{"compound": "hexagonal VMoN₂", "space_group": "No. 194", "system": "+0.8% biaxial strain in the (0001) plane", "method": "DFT-PBEsol", "N(E) within ~0.2 eV of E_F [states/eV per atom]": 0.320}
{"compound": "tetragonal KCuF₂", "space_group": "No. 123", "method": "optB88-vdW", "remark": "doubtful", "N(E) within ~0.2 eV of E_F [states/eV per atom]": 0.229}
{"compound": "PbSi2CGe2", "space_group": "P3m1", "system": "-1.6% biaxial strain in the (0001) plane", "method": "DFT (LDA)", "N(E) within ~0.2 eV of E_F [states/eV per atom]": 0.289}
{"compound": "Hf₃VSSe₇", "system": "isolated sheet", "method": "BLYP", "N(E) within ~0.2 eV of E_F [states/eV per atom]": 0.432, "spin polarization P close to the Fermi level [%]": 80.05, "maximum atom-resolved spin moment [μ_B]": 1.154}
{"compound": "rhombohedral PdCo₃", "space_group": "No. 166", "method": "rSCAN", "N(E) within ~0.2 eV of E_F [states/eV per atom]": 0.927, "average v_F [10⁵ m/s]": 3.313, "spin polarization P close to the Fermi level [%]": -70.44, "maximum atom-resolved spin moment [μ_B]": 2.003}
{"compound": "Ta2S5", "space_group": "I4/mmm", "method": "optB88-vdW", "N(E) within ~0.2 eV of E_F [states/eV per atom]": 0.445}
{"compound": "cubic RuAl", "space_group": "No. 221", "system": "on the lattice of CoAl", "method": "DFT-PBEsol", "N(E) within ~0.2 eV of E_F [states/eV per atom]": 0.630, "average v_F [10⁵ m/s]": 6.734, "G_Hill [GPa]": 185.3, "VRH Young's modulus [GPa]": 484.5, "elastic stiffness c11 [GPa]": 608.9, "elastic stiffness c12 [GPa]": 324.1, "lab value": "unstrained RuAl (B2, Pm-3m): Young's modulus 267 GPa"}
{"compound": "hexagonal TaSiC₂", "space_group": "No. 186", "system": "on the lattice of TiSiC2", "method": "DFT-PBEsol", "N(E) within ~0.2 eV of E_F [states/eV per atom]": 0.307}